Simulation summary

HISS run on an O vacancy with added S near the interface of amorphous HfO2 on amorphous In2O3, 0.0 Å into the amorphous HfO2 from interface 1 (remark: one site in one model; a lower state of another sort isn't counted; a lower structure may be missing; the defect moves or rebonds away from this site; includes a wider rearrangement of the stack; an unsure charge correction; its depth differs with its charge; not checked against measurements) finished: passivation reaction energy (negative if exothermic) exchanging atoms with orthorhombic S8, Fermi level at mid-gap of amorphous In2O3 = -2.88 eV, energy of the passivation reaction with H2S that releases H2 (negative = exothermic), EF at midgap of amorphous In2O3 = -2.39 eV
HSE06 run on V_O with added S near the a-Al2O3/a-InGa3Zn2O8 interface, in the amorphous Al2O3, 0.7 Å away from interface 1 (remark: one site in one model; a lower state of another sort isn't counted; a lower structure may be missing; the passivant doesn't stay bonded at the defect; includes a wider rearrangement of the stack; an unsure charge correction; not checked against measurements) finished: passivation reaction energy (negative if exothermic) exchanging atoms with orthorhombic S8, Fermi level at mid-gap of amorphous InGa3Zn2O8 = -1.18 eV, energy of the passivation reaction with H2S that releases H2 (negative = exothermic), EF at midgap of amorphous InGa3Zn2O8 = -0.76 eV